Relaxed structures from a DFT study of B on Al's site next to Hf on Al's site in AlN (P63mc)

They can include metastable forms, forms that only their symmetry keeps from distorting, and reference structures, such as a clean host or a free molecule. Many lattices were held, and may come from another functional. Learned potentials proposed many of the starting structures, and made any amorphous part.

A supercell with the defect (34 Al, 1 B, 1 Hf and 36 N atoms, charge -1), relaxed in r2SCAN:
72
Lattice="-7.7678 -2.6908 -4.9789 7.7678 2.6908 -4.9789 4.6607 -8.0725 4.9789" pbc="T T T"
N -1.585 -0.857 -8.152
N 1.533 -0.892 -8.064
Al -0.056 -1.759 -7.504
N -3.114 -1.788 -5.615
N -0.004 -1.799 -5.61
N 3.104 -1.795 -5.567
N 4.645 0.904 -5.582
N -1.561 -4.49 -5.546
N 4.702 -4.441 -5.489
N 1.537 -4.439 -5.42
Al 6.214 1.854 -5.122
Al 1.577 -6.273 -4.951
Al 4.662 -6.255 -4.99
Al -3.107 -3.562 -4.972
Al 1.534 -0.904 -4.988
Al 4.664 -0.884 -4.987
Al -0.038 -3.554 -4.915
Al 3.139 -3.574 -4.907
Al -1.553 -0.913 -4.929
N -4.525 -6.114 -3.19
N -1.581 -6.32 -3.051
N 1.552 -6.298 -3.054
N 4.659 -6.283 -3.094
N 7.753 -6.319 -3.086
N -3.112 -3.587 -3.08
N -1.54 -1.114 -3.141
N 1.548 -0.925 -3.097
N 4.641 -0.9 -3.092
N 7.641 -0.837 -3.123
N 0.022 -3.643 -3.024
N 3.131 -3.593 -3.013
N 6.282 -3.59 -3.05
Al -0.024 -7.193 -2.481
Al 3.112 -7.186 -2.5
Al 6.2 -7.178 -2.486
Al 7.839 -4.551 -2.477
Al -1.574 -4.511 -2.491
Al 1.565 -4.513 -2.452
Al 4.708 -4.502 -2.486
Al -4.649 -4.41 -2.49
Al -3.072 -1.788 -2.515
Al -0.024 -1.809 -2.506
Al 3.096 -1.776 -2.494
Al 6.184 -1.788 -2.474
Hf 9.457 -1.825 -2.509
Al 4.646 0.911 -2.529
Al -3.208 -7.244 -2.419
N 10.886 -4.386 -0.725
N -1.564 -9.864 -0.595
N 0.016 -7.182 -0.577
N 3.131 -7.213 -0.63
N 6.202 -7.175 -0.584
N -1.56 -4.485 -0.594
N 4.685 -4.517 -0.595
N 7.79 -4.48 -0.576
N 0.014 -1.784 -0.606
N 3.109 -1.759 -0.615
N 1.572 -4.51 -0.503
Al 3.162 -3.55 -0.07
Al 0.001 -8.984 -0.009
Al 1.608 -6.366 0.008
Al -1.512 -6.263 0.025
Al 4.628 -6.317 0.048
Al 7.758 -6.284 0.003
Al -0.028 -3.567 -0.024
Al 6.216 -3.606 0.032
Al 1.548 -0.889 -0.008
N 1.702 -6.5 1.895
N 4.56 -6.35 1.94
N 7.716 -6.294 1.897
Al 6.139 -7.211 2.485
B 3.12 -6.36 2.757

A supercell with the defect (34 Al, 1 B, 1 Hf and 36 N atoms, charge -1), relaxed in HSE06:
72
Lattice="-7.7678 -2.6908 -4.9789 7.7678 2.6908 -4.9789 4.6607 -8.0725 4.9789" pbc="T T T"
N -1.586 -0.856 -8.154
N 1.532 -0.891 -8.063
Al -0.057 -1.759 -7.506
N -3.115 -1.788 -5.616
N -0.004 -1.798 -5.611
N 3.104 -1.794 -5.566
N 4.645 0.904 -5.582
N -1.561 -4.489 -5.545
N 4.703 -4.441 -5.489
N 1.537 -4.437 -5.423
Al 6.213 1.855 -5.126
Al 1.578 -6.272 -4.953
Al 4.66 -6.254 -4.993
Al -3.107 -3.562 -4.972
Al 1.533 -0.903 -4.988
Al 4.664 -0.883 -4.988
Al -0.038 -3.553 -4.914
Al 3.14 -3.573 -4.907
Al -1.553 -0.914 -4.929
N -4.529 -6.115 -3.187
N 1.553 -6.298 -3.056
N 4.658 -6.282 -3.096
N 7.753 -6.318 -3.086
N -3.112 -3.588 -3.08
N -1.54 -1.118 -3.142
N 1.548 -0.925 -3.097
N 4.642 -0.9 -3.092
N 7.645 -0.84 -3.121
N -1.581 -6.321 -3.05
N 0.023 -3.644 -3.023
N 3.132 -3.593 -3.012
N 6.284 -3.59 -3.049
Al -0.023 -7.193 -2.481
Al 3.112 -7.186 -2.5
Al 6.199 -7.177 -2.486
Al 7.842 -4.551 -2.477
Al -1.574 -4.511 -2.491
Al 1.566 -4.514 -2.452
Al 4.709 -4.502 -2.486
Al -4.648 -4.409 -2.49
Al -3.072 -1.789 -2.516
Al -0.023 -1.81 -2.507
Al 3.096 -1.775 -2.495
Al 6.185 -1.788 -2.474
Hf 9.46 -1.825 -2.504
Al 4.645 0.912 -2.53
Al -3.209 -7.244 -2.418
N 10.884 -4.385 -0.734
N -1.565 -9.863 -0.595
N 0.018 -7.182 -0.576
N 3.131 -7.213 -0.63
N 6.2 -7.173 -0.582
N -1.56 -4.485 -0.594
N 4.685 -4.517 -0.594
N 7.79 -4.48 -0.575
N 0.014 -1.784 -0.606
N 3.109 -1.759 -0.615
N 1.573 -4.511 -0.503
Al 3.162 -3.549 -0.07
Al 0.001 -8.984 -0.01
Al 1.61 -6.366 0.011
Al -1.511 -6.262 0.026
Al 7.758 -6.284 0.003
Al -0.027 -3.567 -0.024
Al 6.216 -3.606 0.032
Al 1.548 -0.889 -0.008
Al 4.626 -6.317 0.051
N 1.711 -6.498 1.902
N 4.551 -6.35 1.945
N 7.714 -6.294 1.898
Al 6.135 -7.21 2.485
B 3.116 -6.367 2.755

A supercell with the defect (34 Al, 1 B, 1 Hf and 36 N atoms, charge -1), relaxed in PBEsol:
72
Lattice="-7.7678 -2.6908 -4.9789 7.7678 2.6908 -4.9789 4.6607 -8.0725 4.9789" pbc="T T T"
N -1.588 -0.856 -8.161
N 1.531 -0.892 -8.062
Al -0.059 -1.756 -7.505
N -3.112 -1.785 -5.615
N -0.007 -1.795 -5.609
N 3.103 -1.795 -5.564
N 4.643 0.903 -5.581
N -1.561 -4.49 -5.542
N 4.704 -4.442 -5.487
N 1.536 -4.434 -5.432
Al 6.213 1.857 -5.133
Al 1.581 -6.268 -4.959
Al 4.659 -6.257 -4.995
Al -3.107 -3.56 -4.971
Al 1.533 -0.902 -4.988
Al 4.664 -0.884 -4.987
Al -0.038 -3.551 -4.916
Al 3.138 -3.576 -4.911
Al -1.554 -0.908 -4.925
N -4.525 -6.118 -3.189
N 1.551 -6.297 -3.058
N 4.658 -6.284 -3.098
N 7.753 -6.318 -3.085
N -3.112 -3.586 -3.078
N -1.54 -1.095 -3.128
N 1.548 -0.927 -3.096
N 4.642 -0.9 -3.09
N 7.644 -0.84 -3.118
N -1.586 -6.324 -3.048
N 0.022 -3.644 -3.021
N 3.132 -3.595 -3.01
N 6.289 -3.59 -3.046
Al -0.024 -7.193 -2.481
Al 3.111 -7.186 -2.503
Al 6.198 -7.177 -2.486
Al -1.575 -4.513 -2.492
Al 4.712 -4.504 -2.489
Al 7.849 -4.547 -2.478
Al -4.652 -4.411 -2.487
Al -3.075 -1.787 -2.513
Al -0.021 -1.809 -2.505
Al 3.097 -1.777 -2.496
Al 6.184 -1.79 -2.469
Hf 9.451 -1.817 -2.52
Al 4.645 0.913 -2.532
Al -3.208 -7.248 -2.416
Al 1.567 -4.515 -2.45
N 10.884 -4.386 -0.745
N -1.564 -9.864 -0.596
N 0.019 -7.179 -0.574
N 3.133 -7.213 -0.633
N 6.201 -7.172 -0.582
N -1.56 -4.486 -0.594
N 4.688 -4.521 -0.596
N 7.793 -4.478 -0.575
N 0.017 -1.785 -0.604
N 3.111 -1.758 -0.613
N 1.573 -4.512 -0.498
Al 3.164 -3.552 -0.075
Al 0.001 -8.983 -0.01
Al 1.612 -6.367 0.013
Al -1.509 -6.261 0.027
Al 7.758 -6.282 0.003
Al -0.027 -3.568 -0.025
Al 6.217 -3.607 0.033
Al 1.55 -0.889 -0.007
Al 4.627 -6.318 0.053
N 1.729 -6.505 1.905
N 4.539 -6.358 1.947
N 7.71 -6.295 1.9
Al 6.131 -7.211 2.483
B 3.112 -6.38 2.754

A supercell with the defect (34 Al, 1 B, 1 Hf and 36 N atoms, charge -1), relaxed in RPBE:
72
Lattice="-7.7678 -2.6908 -4.9789 7.7678 2.6908 -4.9789 4.6607 -8.0725 4.9789" pbc="T T T"
N -1.588 -0.855 -8.161
N 1.531 -0.892 -8.062
Al -0.061 -1.755 -7.506
N -3.111 -1.784 -5.615
N -0.008 -1.796 -5.61
N 3.103 -1.796 -5.565
N 4.643 0.903 -5.581
N -1.561 -4.491 -5.542
N 4.705 -4.441 -5.485
N 1.534 -4.435 -5.42
Al 6.213 1.854 -5.132
Al 1.582 -6.271 -4.956
Al 4.659 -6.257 -4.995
Al -3.107 -3.559 -4.972
Al 1.532 -0.903 -4.989
Al 4.664 -0.884 -4.988
Al -0.042 -3.551 -4.912
Al 3.139 -3.576 -4.909
Al -1.554 -0.907 -4.923
N -4.521 -6.113 -3.193
N 1.551 -6.298 -3.056
N 4.658 -6.284 -3.098
N 7.752 -6.319 -3.085
N -3.11 -3.583 -3.078
N -1.54 -1.084 -3.125
N 1.548 -0.927 -3.097
N 4.641 -0.9 -3.091
N 7.638 -0.836 -3.122
N -1.586 -6.325 -3.047
N 0.02 -3.643 -3.019
N 3.133 -3.595 -3.009
N 6.289 -3.59 -3.046
Al -0.024 -7.194 -2.481
Al 3.111 -7.186 -2.504
Al 6.198 -7.177 -2.486
Al -1.576 -4.514 -2.492
Al 1.566 -4.515 -2.451
Al 4.713 -4.503 -2.49
Al 7.846 -4.55 -2.477
Al -4.65 -4.408 -2.488
Al -3.073 -1.784 -2.514
Al -0.023 -1.807 -2.506
Al 3.096 -1.776 -2.496
Al 6.182 -1.789 -2.47
Hf 9.451 -1.82 -2.515
Al 4.646 0.913 -2.532
Al -3.209 -7.25 -2.416
N 10.885 -4.391 -0.74
N -1.563 -9.864 -0.596
N 0.019 -7.18 -0.575
N 3.134 -7.213 -0.634
N 6.201 -7.173 -0.582
N -1.562 -4.486 -0.594
N 4.688 -4.521 -0.596
N 7.792 -4.478 -0.575
N 0.017 -1.784 -0.605
N 3.11 -1.757 -0.614
N 1.572 -4.512 -0.5
Al 3.165 -3.551 -0.078
Al 0.002 -8.984 -0.01
Al 1.612 -6.367 0.009
Al -1.508 -6.261 0.027
Al 7.758 -6.283 0.003
Al -0.028 -3.567 -0.027
Al 6.217 -3.607 0.033
Al 1.55 -0.889 -0.007
Al 4.628 -6.318 0.051
N 1.723 -6.513 1.9
N 4.547 -6.362 1.944
N 7.712 -6.296 1.899
Al 6.135 -7.212 2.483
B 3.117 -6.373 2.756
